formula & symmetry & system & theory & result \\
\hline
C$_{11}$H$_{15}$CuCl$_{2}$N$_{2}$O$_{2}$ & P1 & external pressure of 1 GPa & PET-MAD-S 1.6+D3(BJ) (machine-learned potential) & lowest zone-center optical phonon frequency (negative if imaginary) 62.35 1/cm \\
B1 FRb & - & +1% uniaxial strain parallel to [001] & r2SCAN & m$_{e}$* 0.47 m_e \\
Al$_{5}$Ru$_{6}$Si & Cmmm & - & TM & average DOS within approximately ±0.4 eV of the Fermi level 0.663 states/eV per atom \\
Ru$_{3}$V & P6$_{3}$/mmc & strained +5.4% in shear between [0001] and [11$\bar{2}$0] & r2SCAN & average DOS within approximately ±0.2 eV of the Fermi level 1.247 states/eV per atom; strain energy 12.12 meV per atom; shearing stress (τ) 5.198 GPa \\
CaPbSnSrTe$_{4}$ & P2/m & uniaxial strain ∥ [010]: +3%, transverse dimensions constant & GLLB-SC & m$_{e}$* 0.24 m_e \\
CdCu$_{2}$Ga$_{2}$S$_{6}$Zn & P1 & +2.4% biaxial strain parallel to (001), zero out-of-plane strain & HSE06 & m$_{e}$* 0.18 m_e \\
H$_{4}$NiSr$_{2}$ & I4/mmm & - & PBEsol & compression modulus 39 GPa \\
ZnGa2Se4 & Fd-3m & - & N12 & atomic volume 21.5 Å3/atom \\